DFT results

PBEsol run on Fe₂Pt₃Ni₃ in P4mm, biaxially strained by -1% in the (001) plane finished: lattice constant a = 3.710 Å, lattice constant c = 7.254 Å, density = 14.52 g/cm³, mean distance to the nearest neighbour = 2.520 Å, shortest distance from Pt to its first shell of neighbours = 2.551 Å, longest distance from Pt to its first shell of neighbours = 2.754 Å
PBEsol run on ordered PtSe₀.₅Te₁.₅ in P1 finished: lattice constant a = 3.977 Å, lattice constant b = 6.437 Å, lattice constant c = 6.448 Å, density = 10.18 g/cm³, mean distance to the nearest neighbour = 2.625 Å
r²SCAN run on ordered MgS₀.₅Se₀.₅ in P4̄m2 finished: lattice constant a = 4.100 Å, lattice constant c = 5.787 Å, density = 2.725 g/cm³, mean distance to the nearest neighbour = 2.488 Å
PBE run on Ag₅CoSn₂ in Pmm2, pressure: 2.5 GPa finished: lattice constant a = 4.674 Å, lattice constant b = 5.765 Å, lattice constant c = 5.297 Å, density = 9.721 g/cm³, mean distance to the nearest neighbour = 2.805 Å, mean distance from the Ag site to its 12 nearest neighbours = 2.943 Å